The (001) surface plane of Hf5Pb2B8 (space group C2/m, #12) was studied in DFT (r2SCAN), where its E_surf equals 0.12 J m-2.

Within DFT (r2SCAN), the (105) surface plane of NiRh2Pt2 (space group I4/mmm, #139) is found to have an E_surf of 1.96 J m-2.

The (100) surface plane of In2P3N7 (space group Cmc21, #36) was studied in DFT (r2SCAN), where its E_surf equals 0.33 J m-2.

Within DFT (PBEsol), the (112) surface of Nd2CuGa3 (space group Imm2) is found to have an E_surf of 1.10 J m-2.

The (11-22) surface plane of Ba24Ir(BO3)8P7 (space group P-3m1, #164) was studied in DFT (r2SCAN), where its E_surf equals 0.65 J m-2.

Within DFT (r2SCAN), the (210) surface plane of C15 YRh2 is found to have an E_surf of 1.96 J m-2.

Within DFT (r2SCAN), the (0001) surface plane of Rh5Ge3 (space group P-3m1, #164) is found to have an E_surf of 1.39 J m-2.

The (001) surface plane of BaIrAs2 (space group C2/m, #12) was studied in DFT (r2SCAN), where its E_surf equals 0.68 J m-2.

Within r2SCAN+rVV10, the (010) surface of KTlCS3 (space group Cc) is found to have an E_surf of 0.31 J m-2.

The (10-11) surface of Tl2TiF6 (space group P-3m1) was studied in r2SCAN+U+rVV10, where its E_surf equals 0.28 J m-2.

Within DFT (r2SCAN), the (001) surface plane of ordered Mg0.25Cd0.5Zn0.25Te (space group I-4, #82) is found to have an E_surf of 0.45 J m-2.

Within DFT (r2SCAN), the (20-21) surface of AlZr3N2 (space group P63/mmc) is found to have an E_surf of 1.78 J m-2.